First-principles data

Crystal	Space group	Method	Result
Sc5HfN5	C2/m	DFT (r2SCAN)	mass density 5.71 g/cm3; energy relative to the most stable decomposition products 28 meV/atom; crystal binding energy relative to isolated atoms 6.56 eV/atom; density of states at the Fermi level 0.28 per eV per atom
Ca2Ag6B	Fm-3m, no. 225	DFT (PBEsol)	theoretical band-gap energy 0.00 eV